{"formula": "orthorhombic FePd3Cu", "sg": "Cmcm, orthorhombic", "case": "(100)-oriented surface, 7.8 Å thick", "xc": "DFT-PBEsol", "work function [eV]": 4.88}
{"formula": "ordered InTe0.25Se0.375S0.375", "case": "arsenic dopant on a selenium site (site 3 of 3) in a sheet, site fraction 1/6", "xc": "DFT (LDA)", "remark": "doubtful", "work function [eV]": 5.61}
{"formula": "tetragonal Ti3Co2", "sg": "P4/mmm, tetragonal", "case": "(110)-oriented surface, 8.3 Å thick", "xc": "DFT-r2SCAN", "remark": "doubtful", "work function [eV]": 4.10}
{"formula": "PdNb2Te6", "case": "isolated sheet", "xc": "DFT-HSE06", "work function [eV]": 4.89}
{"formula": "orthorhombic NiTi", "sg": "Pnma, orthorhombic", "case": "(010)-oriented surface, 8.1 Å thick", "xc": "mBEEF", "work function [eV]": 4.37}
{"formula": "orthorhombic NdCoGe2", "sg": "Cmcm, orthorhombic", "case": "(001)-oriented surface, 4.1 Å thick", "xc": "PBEsol+SOC", "work function [eV]": 3.64}
{"formula": "monoclinic TaSnS4", "sg": "C2/m, monoclinic", "case": "isolated sheet, 1-layer", "xc": "rVV10", "remark": "doubtful", "work function [eV]": 5.67}
{"formula": "tetragonal HfZr2Ag", "sg": "P4/mmm, tetragonal", "case": "(110)-oriented surface, 8.9 Å thick", "xc": "DFT-PBEsol", "work function [eV]": 3.89}
{"formula": "monoclinic Au9Sn", "sg": "C2/m, monoclinic", "case": "(100)-oriented surface, 14.0 Å thick", "xc": "DFT-PBEsol", "work function [eV]": 5.11}
{"formula": "tetragonal V8Ru", "sg": "I4/mmm, tetragonal", "case": "(110)-oriented surface, 12.6 Å thick", "xc": "DFT-HSE06", "work function [eV]": 4.99}
{"formula": "tetragonal MgY4Te5", "sg": "I4/m, tetragonal", "case": "(100)-oriented surface, 9.6 Å thick", "xc": "DFT-r2SCAN", "work function [eV]": 3.06}
{"formula": "hexagonal Zr4GeC2S", "sg": "P-6m2, hexagonal", "case": "(11-20)-oriented surface, 6.7 Å thick", "xc": "DFT-r2SCAN", "work function [eV]": 3.08}
{"formula": "YPtPdIn", "case": "(110)-oriented film, t ≈ 12 Å, outermost In atoms replaced with Cd", "xc": "DFT-r2SCAN", "work function [eV]": 3.63}
{"formula": "tetragonal Y2Sc2Ge2N", "sg": "I4/mmm, tetragonal", "case": "(100)-oriented surface, 6.4 Å thick", "xc": "DFT-HSE06", "work function [eV]": 3.41}
{"formula": "tetragonal ordered Ta0.5Nb0.5C", "sg": "P4/nmm, tetragonal", "case": "(100)-oriented surface, 4.7 Å thick", "xc": "DFT-PBEsol", "work function [eV]": 4.16}
{"formula": "Mg4IrCu2", "case": "(0001) film, about 14 Å thick (on the ordered crystal's own axes)", "xc": "DFT-r2SCAN", "work function [eV]": 3.39}
{"formula": "tetragonal Pd5Au2Sb", "sg": "I4/mmm, tetragonal", "case": "(100)-oriented surface, 10.2 Å thick", "xc": "DFT-PBEsol", "work function [eV]": 4.96}
{"formula": "tetragonal Hf2Pt2InSb", "sg": "I-42d, tetragonal", "case": "(110)-oriented surface, 8.9 Å thick", "xc": "r²SCAN+D3(BJ)", "work function [eV]": 4.29}
{"formula": "ScBi2SbSe6", "case": "arsenic dopant on a selenium site (site 2 of 6) in a sheet, site fraction 1/24", "xc": "DFT-r2SCAN", "remark": "doubtful", "work function [eV]": 5.97}
{"formula": "MgSc3Zn", "case": "(010) film, about 10 Å thick ({001} on the underlying tetragonal axes), with Li for the outermost Sc", "xc": "DFT-PBEsol", "work function [eV]": 3.21}
{"formula": "triclinic CuClI", "sg": "P-1, triclinic", "case": "(100)-oriented surface, 12.0 Å thick", "xc": "DFT-PBEsol", "work function [eV]": 6.09}
{"formula": "AgSn5Sb4", "sg": "I4/mmm", "case": "(100) surface, 9.0 Å film", "xc": "HISS", "work function [eV]": 4.56}
{"formula": "V4W3Cr", "sg": "P4/mmm", "case": "(110) surface, 8.5 Å film", "xc": "r²SCAN+rVV10", "work function [eV]": 4.96}
{"formula": "cubic Fe", "sg": "Fm-3m, cubic", "case": "(111)-oriented surface, 7.9 Å thick", "xc": "DFT-HSE06", "remark": "doubtful", "work function [eV]": 4.83, "lab value": "Fe (bcc, Im-3m): work function 4.81 eV (single crystal, (111) face, photoemission)"}
{"formula": "tetragonal Ta4Ru", "sg": "I4/m, tetragonal", "case": "(110)-oriented surface, 5.1 Å thick", "xc": "DFT-HSE06", "work function [eV]": 4.16}
{"formula": "Hf2FeIn", "sg": "P4/mmm", "case": "(110) surface, 10.7 Å film", "xc": "DFT (LDA)", "work function [eV]": 4.32}
{"formula": "NbRh2Al3", "sg": "P4/mmm", "case": "(110) surface, 8.3 Å film", "xc": "HSEsol+SOC", "work function [eV]": 4.52}
{"formula": "HfPbS2Te2", "case": "isolated sheet", "xc": "DFT-PBEsol", "work function [eV]": 5.67}
{"formula": "monoclinic WPt2Ni2", "sg": "C2/m, monoclinic", "case": "(001)-oriented surface, 8.6 Å thick", "xc": "DFT-r2SCAN", "work function [eV]": 4.91}
{"formula": "orthorhombic Zr5FePt2", "sg": "Pbam, orthorhombic", "case": "(100)-oriented surface, 3.6 Å thick", "xc": "DFT-HSE06", "work function [eV]": 3.02}
{"formula": "SrLaZn2Si2", "sg": "P-3m1", "case": "(11-20) surface, 8.4 Å film", "xc": "r²SCAN+D4", "work function [eV]": 3.26}
{"formula": "tetragonal MgZr2Pt", "sg": "P4mm, tetragonal", "case": "(110)-oriented surface, 9.4 Å thick", "xc": "DFT-r2SCAN", "work function [eV]": 3.83}